Q: What does RPBE give for H at the asymmetric 60° grain boundary (-9 3 4)/(-5 -1 20) in C11b MoSi2 (lowest arrangement found, 3.32 solute atoms per nm²) (remark: not checked against measurements; the solute changed the boundary's structure)?
A: The average segregation energy per solute atom relative to the most stable site in bulk MoSi<sub>2</sub> (negative if bound) is -1.10 eV.